Calculated properties

Task: estimate the rev-vdW-DF2 result for Rh(211) with adsorbed BHF (remark: some starts fell apart, so it may be short-lived).
Answer: nearest surface Rh distance from adsorbate B 2.17 Å, boron–hydrogen bond length in the adsorbate 1.22 Å and boron–fluorine bond length in the adsorbate 1.35 Å